First-principles data

Formula  Case  Method  Remark  Activation energy of permeability (per atom, from Br2 gas) [eV]
added bromine atom in amorphous Ti37Al27C36  in one cell, at the highest saddle of the easiest endless path, with nearby atoms Ti 2.43, Al 2.45, Al 2.52, Ti 2.77 Å away, without zero-point energy  RPBE on rescaled r2SCAN geometries  not checked against measurements; the chain of hops may not join up in DFT; for H in metallic glasses such barriers are mostly above the measured ones; a learned potential made the glass  3.34